{"formula": "Fe6BSi2", "sg": "P31m", "case": "neutral Fe vacancy (14-fold site), 27-atom cell", "xc": "mBEEF", "density of electronic states g(E) within roughly 0.4 eV on either side of the Fermi level [states/eV per atom]": 0.477, "electron spin polarization in an energy window around E_F [%]": -53.54, "net spin magnetic moment per cell [μ_B]": 37.5, "max. atomic spin moment m_s [μ_B]": 2.429}
{"formula": "ZrNbN2 (zirconium niobium nitride)", "sg": "P6_3mc, No. 186", "case": "neutral Zr-on-Nb antisite defect, calculated in a cell of 32 atoms", "xc": "r2SCAN+D3(BJ)", "density of electronic states g(E) within roughly 0.4 eV on either side of the Fermi level [states/eV per atom]": 0.358}
{"formula": "Au2Ag7InSn2 intermetallic", "sg": "P3m1, No. 156", "case": "neutral N in an interstitial position, calculated in a cell of 48 atoms", "xc": "r2SCAN+SOC", "density of electronic states g(E) within roughly 0.4 eV on either side of the Fermi level [states/eV per atom]": 0.280}
{"formula": "La6CuSe5 (lanthanum copper selenide)", "sg": "C2/m, No. 12", "case": "neutral vacancy on the Se sublattice (site 1 of 3), calculated in a cell of 36 atoms", "xc": "DFT (r2SCAN)", "density of electronic states g(E) within roughly 0.4 eV on either side of the Fermi level [states/eV per atom]": 0.683}
{"formula": "YPdZn intermetallic", "sg": "P31m, No. 157", "case": "Hf incorporated on the Y sublattice, 1 in every 9 substituted", "xc": "optPBE-vdW", "density of electronic states g(E) within roughly 0.4 eV on either side of the Fermi level [states/eV per atom]": 0.687}
{"formula": "WTiC2 (tungsten titanium carbide)", "sg": "Pmm2, No. 25", "case": "Zr incorporated on the Ti sublattice, 1 in every 8 substituted", "xc": "HSE12s", "remark": "doubtful: the cell isn't fully relaxed", "density of electronic states g(E) within roughly 0.4 eV on either side of the Fermi level [states/eV per atom]": 0.474}
{"formula": "LaCoC2 (lanthanum cobalt carbide)", "sg": "Amm2, No. 38", "case": "Ru incorporated on the Co sublattice, 1 in every 8 substituted", "xc": "r2SCAN+rVV10", "density of electronic states g(E) within roughly 0.4 eV on either side of the Fermi level [states/eV per atom]": 0.418}
{"formula": "ScMnRh2 intermetallic", "sg": "Fm-3m, No. 225", "case": "Co incorporated on the Rh sublattice, 1 in every 16 substituted", "xc": "HSEsol", "density of electronic states g(E) within roughly 0.4 eV on either side of the Fermi level [states/eV per atom]": 0.326, "electron spin polarization in an energy window around E_F [%]": -15.43, "net spin magnetic moment per cell [μ_B]": 39.05, "max. atomic spin moment m_s [μ_B]": 4.288}
{"formula": "SrPd3Cu2", "sg": "P6/mmm", "xc": "revTPSS", "density of electronic states g(E) within roughly 0.4 eV on either side of the Fermi level [states/eV per atom]": 0.527}
{"formula": "SrW6S8 (strontium tungsten sulfide)", "sg": "R-3, No. 148", "xc": "DFT (r2SCAN)", "remark": "doubtful: the cell's symmetry or starting geometry may have kept it from a lower structure", "density of electronic states g(E) within roughly 0.4 eV on either side of the Fermi level [states/eV per atom]": 0.478}
{"formula": "Mg14AlSn intermetallic", "sg": "P312, No. 149", "case": "neutral vacancy on the Mg sublattice (next to 1 Al, 10 Mg and 1 Sn), calculated in a cell of 48 atoms", "xc": "hybrid DFT (HSE06)", "density of electronic states g(E) within roughly 0.4 eV on either side of the Fermi level [states/eV per atom]": 0.388}
{"formula": "W8Ge2GaSi13", "sg": "Imm2, No. 44", "case": "two widely spaced dopants", "xc": "mBEEF", "density of electronic states g(E) within roughly 0.4 eV on either side of the Fermi level [states/eV per atom]": 0.197}
{"formula": "Y3Ru3Ga8 intermetallic", "sg": "C2/m, No. 12", "xc": "optB88-vdW", "density of electronic states g(E) within roughly 0.4 eV on either side of the Fermi level [states/eV per atom]": 0.528}
{"formula": "Cr2GaC (chromium gallium carbide)", "sg": "R-3m, No. 166", "case": "neutral vacancy on the Ga sublattice, calculated in a cell of 28 atoms", "xc": "DFT (PBEsol)", "density of electronic states g(E) within roughly 0.4 eV on either side of the Fermi level [states/eV per atom]": 0.938, "electron spin polarization in an energy window around E_F [%]": 14.41, "net spin magnetic moment per cell [μ_B]": 10.12, "max. atomic spin moment m_s [μ_B]": 0.724}
{"formula": "NbSe4 (niobium selenide)", "sg": "C2/c, No. 15", "case": "Bi incorporated on the Nb sublattice, 1 in every 6 substituted", "xc": "DFT (r2SCAN)", "density of electronic states g(E) within roughly 0.4 eV on either side of the Fermi level [states/eV per atom]": 0.237}
{"formula": "MnFe2Pt2Ni5 intermetallic", "sg": "C2/m, No. 12", "xc": "HSEsol", "density of electronic states g(E) within roughly 0.4 eV on either side of the Fermi level [states/eV per atom]": 0.283, "electron spin polarization in an energy window around E_F [%]": -33.03, "max. atomic spin moment m_s [μ_B]": 3.913}
{"formula": "Ag14InSn intermetallic", "sg": "P4/mmm, No. 123", "xc": "DFT (r2SCAN)", "density of electronic states g(E) within roughly 0.4 eV on either side of the Fermi level [states/eV per atom]": 0.277}
{"formula": "WGeSi", "sg": "Fmm2, No. 42", "case": "Ga incorporated on the Si sublattice (site 2 of 3), 1 in every 12 substituted", "xc": "hybrid DFT (HSE06)", "density of electronic states g(E) within roughly 0.4 eV on either side of the Fermi level [states/eV per atom]": 0.154}
{"formula": "Ta2Hf3S3Se7", "sg": "P3m1, No. 156", "case": "As incorporated on the S sublattice (site 2 of 3), 1 in every 9 substituted", "xc": "HSE12", "density of electronic states g(E) within roughly 0.4 eV on either side of the Fermi level [states/eV per atom]": 0.241}
{"formula": "B11 TiAu", "sg": "P4/nmm", "case": "Zn substituting for Au, 1 in 16", "xc": "DFT (r2SCAN)", "density of electronic states g(E) within roughly 0.4 eV on either side of the Fermi level [states/eV per atom]": 0.527}
{"formula": "FePd5Au2 intermetallic", "sg": "I4/mmm, No. 139", "case": "Mn incorporated on the Fe sublattice, 1 in every 4 substituted", "xc": "DFT (r2SCAN)", "density of electronic states g(E) within roughly 0.4 eV on either side of the Fermi level [states/eV per atom]": 0.827, "electron spin polarization in an energy window around E_F [%]": 8.44, "net spin magnetic moment per cell [μ_B]": 0.315, "max. atomic spin moment m_s [μ_B]": 4.413}
{"formula": "B20 NiSi", "sg": "P213", "xc": "rSCAN", "density of electronic states g(E) within roughly 0.4 eV on either side of the Fermi level [states/eV per atom]": 0.324}
{"formula": "ordered Mg3In0.5Al0.5", "sg": "P4/mmm, No. 123", "case": "Mn incorporated on the Mg sublattice (next to 4 In and 8 Mg), 1 in every 24 substituted", "xc": "MS1", "density of electronic states g(E) within roughly 0.4 eV on either side of the Fermi level [states/eV per atom]": 0.416, "electron spin polarization in an energy window around E_F [%]": -4.75, "max. atomic spin moment m_s [μ_B]": 4.018}
{"formula": "Zr6GaSb2 (zirconium gallium antimonide)", "sg": "P-62m, No. 189", "xc": "DFT (r2SCAN)", "density of electronic states g(E) within roughly 0.4 eV on either side of the Fermi level [states/eV per atom]": 0.421, "G_Hill [GPa]": 62.44, "isotropic Young's modulus in the Voigt–Reuss–Hill (VRH) scheme [GPa]": 159.1, "c11 [GPa]": 209.3, "c12 [GPa]": 83.48, "c13 [GPa]": 80.79}
{"formula": "Mg2ScAu4Al intermetallic", "sg": "R-3m, No. 166", "xc": "DFT (PBEsol)", "density of electronic states g(E) within roughly 0.4 eV on either side of the Fermi level [states/eV per atom]": 0.377}
{"formula": "Sc6GeAs2Te3", "sg": "P-1, No. 2", "xc": "DFT (LDA)", "density of electronic states g(E) within roughly 0.4 eV on either side of the Fermi level [states/eV per atom]": 0.404}
{"formula": "AuAg2 intermetallic", "sg": "I4/mmm, No. 139", "xc": "HISS", "density of electronic states g(E) within roughly 0.4 eV on either side of the Fermi level [states/eV per atom]": 0.239}
{"formula": "ordered W0.2Mo0.8N", "sg": "P-6m2, No. 187", "case": "C incorporated on the N sublattice (site 3 of 3), 1 in every 20 substituted", "xc": "PBEsol+U", "density of electronic states g(E) within roughly 0.4 eV on either side of the Fermi level [states/eV per atom]": 0.544}
{"formula": "Hf3Ti2In3 intermetallic", "sg": "P6_3/mcm, No. 193", "case": "Mg incorporated on the In sublattice, 16.7% Mg doping", "xc": "hybrid DFT (HSE06)", "density of electronic states g(E) within roughly 0.4 eV on either side of the Fermi level [states/eV per atom]": 0.846}
{"formula": "Mg4La2AuAg intermetallic", "sg": "Amm2, No. 38", "case": "Al incorporated on the Mg sublattice (next to 2 Ag, 1 Au, 5 La and 4 Mg), 1 in every 16 substituted", "xc": "mBEEF", "density of electronic states g(E) within roughly 0.4 eV on either side of the Fermi level [states/eV per atom]": 0.620}
{"formula": "SrHfIr2Al intermetallic", "sg": "I-4m2, No. 119", "case": "Ta incorporated on the Hf sublattice, 1 in every 5 substituted", "xc": "DFT (PBEsol)", "density of electronic states g(E) within roughly 0.4 eV on either side of the Fermi level [states/eV per atom]": 0.527}
{"formula": "L12 Pt3Ti", "sg": "Pm-3m, No. 221", "case": "Li incorporated on the Ti sublattice, 1 in every 8 substituted", "xc": "DFT (r2SCAN)", "remark": "doubtful", "density of electronic states g(E) within roughly 0.4 eV on either side of the Fermi level [states/eV per atom]": 0.403}